Calculated properties

DFT (r2SCAN) predicts that interstitial F at the C core of the basal 90° Shockley partial in hexagonal carborundum in P6₃mc (4H polytype, Burgers vector 1/3⟨1-100⟩, line along ⟨11-20⟩, glide plane (0001), core structure: glide set, with the double-period reconstruction, one defect per 12.3 Å of line) (remark: this method missed its lab check in Si) has an Eb to the dislocation (Eb > 0 attractive), EF − E_VBM = 0.48 eV of 2.91 eV and an Eb to the dislocation (Eb > 0 attractive), EF − E_VBM = 2.4 eV of 1.74 eV.
HSE06 on r2SCAN geometries predicts that Mg on In's site at the P core of the 90° Shockley partial in cubic indium monophosphide in F4̄3m (Burgers vector 1/6⟨112⟩, line along ⟨110⟩, glide plane (111), core structure: glide set, with the double-period reconstruction, one defect per 16.7 Å of line) (remark: the same calculation in r2SCAN missed its lab check in Si; includes the potential of a charged line, which depends on the cell) has an Eb to the dislocation (Eb > 0 attractive), EF − E_VBM = 0.55 eV of 0.61 eV and an Eb to the dislocation (Eb > 0 attractive), EF − E_VBM = 1.35 eV of 0.61 eV.